{"formula": "Si dangling bond (two O neighbors and one Si neighbor) near the interface between SiO2 and Si0.75Ge0.25(110) pseudomorphically strained to Si", "case": "1.4 Å into the amorphous SiO2 from interface 1, total charge 0, reaction: Si-H + HF → Si-F + H2", "xc": "RPBE", "remark": "one path at one site in one model; not checked against measurements", "reactant-state energy measured from the neutral passivated site and a gas-phase HF molecule at infinite separation [eV]": 0.10, "E(TS) w.r.t. isolated passivated site (q = 0) + gas-phase HF [eV]": 1.58, "reaction energy at infinite separation of reactants and products [eV]": -1.19}